DFT results

Within rev-vdW-DF2, the band of the bend of SiH bonded to three Si (4 modes per cell) at the reacting site after the step SiH3CH3(g) → SiH2CH3* + H* (at two bonded surface atoms (bare Si and bare Si)) on Si(110) covered with hydrogen except at the reacting site (1.3 nm² cell) (remark: the product may have lower forms) is found to have an intensity-weighted harmonic frequency ΣI_iω_i/ΣI_i of 619 cm^-1.
The band of the O-H stretch of hydrogen-bonded OH bonded to Si (the 3rd highest in wavenumber of 3 such; one mode per cell) at the reacting site before the step O-H* + SiMe3Cl → O-SiMe3* + HCl on amorphous SiO₂ slab bearing 4.1 OH per square nanometer of surface (1.5 nm² cell) was studied in r²SCAN+rVV10 (remark: such values missed their lab check in r2SCAN+rVV10; one small patch, and a learned potential made the glass), where its harmonic vibrational frequency equals 3512 cm^-1 and its harmonic frequency ω of the deuterated analog (D for H) equals 2563 cm^-1.
The H-Ca pair (Hᵢ–Ca_Hf) in m-HfO₂ (charge -1, C1 symmetry, local vibrational mode: the 3rd highest of 3, a bend or wag of H across its bond to O) was studied in PBEsol at r²SCAN's lattice (remark: may lie within the host's longitudinal optical band), where its harmonic frequency equals 883 cm^-1.
Within rev-vdW-DF2, the band of the symmetric N-H stretch of weakly hydrogen-bonded NH2 bonded to Si (2 modes per cell) at the reacting site after the step N-H* + Hf(MeCp)2Me(OMe) → N-Hf(MeCp)2(OMe)* + CH4 on β-Si₃N₄(0001) surface terminated with 6.0 NH₂ and 6.0 NH per nm² (1.5 nm² cell) (remark: such values missed their lab check in r2SCAN+rVV10; the product may have lower forms) is found to have an intensity-weighted harmonic frequency ΣI_iω_i/ΣI_i of 3382 cm^-1.